First-principles data

crystal, symmetry, theory, volume [A^3/atom]
rock salt magnesium selenide, Fm-3m, r2SCAN, 20.4